DFT results

* chd adsorbed on Si-terminated C49-TiSi2(021) (axes a < c < b), chd: 1,3-cyclohexadiene: rev-vdW-DF2 (remark: this method missed its lab check on binding energies) harmonic Gibbs free energy of adsorption at 10 Pa and 200 °C -0.01 eV, harmonic Gibbs free energy of adsorption at 10 Pa and 300 °C 0.28 eV, harmonic Gibbs free energy of adsorption at 10 Pa and 400 °C 0.55 eV